crystal  case  functional  remark  result
SiIOCH(CH3)2* → CH3CH(CH3)O* + SiI* on the Si-terminated C49-TiSi2(021) surface (a < c < b)  -  optB88-vdW//rev-vdW-DF2  the same calculation in rev-vdW-DF2 missed its lab check  Ea from the adsorbed reactant 0.41 eV
Mg at the Σ13 (431)[-111] STGB in fcc Cu  solute coverage of one atom per 0.98 nm²  DFT-r2SCAN  this method missed its lab check  minimum segregation energy over all sites, relative to a substitutional site in bulk Cu (negative if bound) -0.76 eV
decomposition of adsorbed BOC(CH3)(CHC(CH3)(O)) to adsorbed acetylacetonate and adsorbed atomic boron on the (100) surface of iridium  acac: acetylacetonate  harmonic transition-state theory on rev-vdW-DF2  this method missed its lab check on barriers; the barrier may be too low, as DFT didn't follow the whole path  log10 of the forward rate constant in s⁻¹ at 200 °C 0.5; log10 of the forward rate constant in s⁻¹ at 300 °C 2.8; log10 of the forward rate constant in s⁻¹ at 400 °C 4.5; log10(k_rev/s⁻¹) at 300 °C, per site at unit coverages 4.4
a-GaZnO (Ga:Zn = 1:2)  O atom (neighbours Ga at 1.86 Å (which has 4 O), Ga at 1.90 Å (5 O), Zn at 1.96 Å (4 O); 3.1 Å from the defect) at an O vacancy holding two H (charge 0; as two H on metals; the missing O was bonded to 4 Zn; nearest metals Zn at 1.6 Å, Zn at 1.8 Å, Zn at 2.3 Å, Zn at 2.6 Å and Zn at 3.4 Å)  HSE06 on r2SCAN geometries  such values missed their lab check; a learned potential made the glass  C_Q(¹⁷O) 3.01 MHz; asymmetry parameter η of the electric field gradient tensor 0.44
electron-induced charge-separating dissociation of the isolated NbCl5(pyridine) complex into NbCl5⁻ and pyridine⁺, with the electron scattered  py: pyridine  ωB97M-V//ωB97X-D3(BJ)  not checked against measurements  thermochemical threshold at 0 K 6.85 eV
the aqueous cleavage of the Ge-Si bond of GeH(SiH3)2-SiH3 (a cluster model of SiGe) by NH2O⁻  3 further explicit waters, etchant at 1 mol/L, an alternative to the lowest path found, direct path with no adduct  LC-ωPBE-D3(BJ)/SMD//B3LYP-D4  this method missed its lab check; ωB97M-V's barriers for Ge and SiGe are far above those from measured etch rates  Gibbs free energy of activation ΔG‡ at 25 °C for the greatest climb from the reactants or any previously reached minimum 147.6 kJ/mol
the reaction Ta(NH3)I5* → TaI5* + NH3* on N-terminated ε-TaN(10-11)  -  harmonic transition-state theory on RPBE//rev-vdW-DF2  the path may rise further; only an estimate, as no saddle converged; a reactant or product has no intact minimum; further bonds break past the saddle  log10 of the forward rate constant in s⁻¹ at 200 °C 13.0; log10 of the forward rate constant in s⁻¹ at 300 °C 13.0; log10 of the forward rate constant in s⁻¹ at 400 °C 13.0
gas-phase dissociation CoCp(PMe3) → CoCp + PMe3  -  B2GP-PLYP-D3(BJ)//ωB97X-D3(BJ)  not checked against measurements  ΔE_diss(0 K) 2.15 eV